formula; symmetry; case; theory; remark; substitutional energy [eV]
Al₃BSb₂As₂; Pmm2; Si incorporated on the B sublattice, 1-in-4 replacement; DFT (LDA); doubtful: it includes the strain energy of another functional's geometry; -1.13